Computed values

r2SCAN gives Mn at the (20-21)[1-210] symmetric tilt grain boundary of hcp Ru (Ru substitutional site, 1.2 Å off the boundary plane, 1 solute/0.72 nm²) (remark: this method missed its lab check) an energy change on moving the solute from a substitutional site in bulk Ru to the segregation site of -0.10 eV.